First-principles data

When Cd1 F6 I2 Pa1 [No. 65] is calculated with r2SCAN+rVV10, the electrons per atom (filled shells, Cd 4d) is 10, the band centre from the Fermi level (filled shells, Cd 4d) is -9.03 eV, the electrons per atom (filled shells, Pa 6d) is 1.3, the band centre from the Fermi level (filled shells, Pa 6d) is -6.67 eV, the electrons per atom (filled shells, Pa 5f) is 1.4 and the band centre from the Fermi level (filled shells, Pa 5f) is -5.90 eV.
We ran r2SCAN+rVV10 on Na1 S6 Tl3 U2 [No. 12] and found that its electrons per atom (filled shells, Tl 6s) is 1.9, its band centre from the Fermi level (filled shells, Tl 6s) is -5.25 eV, its electrons per atom (filled shells, Tl 6p) is 0.9, its electrons per atom (filled shells, U 6d) is 2.4, its electrons per atom (filled shells, U 5f) is 2.9 and its band centre from the Fermi level (filled shells, U 5f) is -1.30 eV.
We ran DFT (r2SCAN) on YSc2Zr3N6 [C2/m] and found that its electrons per atom (filled shells, N 2p) is 4.2 and its band centre from the Fermi level (filled shells, N 2p) is -4.60 eV.
When Na3Bi2USe6 [C2/m] is calculated with r2SCAN+rVV10, the electrons per atom (filled shells, Se 4p) is 4.8 and the band centre from the valence band top (filled shells, Se 4p) is -3.45 eV.